Calculated properties

[HSE06-D3(BJ)//r2SCAN+rVV10] (101) surface of α-cristobalite SiO2 with 4.9 Q³ silanols per nm², reaction O-Al(NMe2)2* + NH3 → O-Al(NH2)(NMe2)* + HNMe2 (co-reactant's ligand exchange; following O-H* + Al(NMe2)3 → O-Al(NMe2)2* + HNMe2; the grafted Al is bonded to one O and one OH of the surface), cell area 1.63 nm² (remark: r2SCAN+rVV10 missed its lab check on barriers; a higher saddle may lie on the way; the saddle covers only a later part of the step): E_act (adsorbed reactants → TS) = 0.03 eV, E(TS) − E(separated reactants) = -0.92 eV
[rev-vdW-DF2//r2SCAN+rVV10] (2×1)-reconstructed Ge(100) surface with each dimer atom capped by a single H, etch step (*Ge)2(*GeH)Ge(CH3) + HCl(g) → (*Ge)2GeCl(CH3) + *GeH2 (HCl breaking the Ge-Ge dimer bond), cell area 1.28 nm² (remark: r2SCAN+rVV10 missed its lab check on barriers): E_act (adsorbed reactants → TS) = 1.14 eV, ΔE‡ measured from the separated reactants = 0.97 eV, E_a,rev = 1.34 eV, effective barrier (largest energy rise from an earlier to a later state along the pathway) = 1.14 eV
[rev-vdW-DF2//r2SCAN+rVV10] otherwise Cl-covered Si(001)-2×1, reaction Si2Cl6(g) → Si2Cl5* + Cl* (dissociative adsorption) at the two atoms of one dimer (bare Si and bare Si), 2.36 nm² cell (remark: r2SCAN+rVV10 missed its lab check on barriers): E_act (adsorbed reactants → TS) = 0.50 eV, E(TS) − E(separated reactants) = -0.21 eV, E_a,rev = 1.86 eV, effective barrier (largest climb from any state to a later one along the reaction path) = 0.50 eV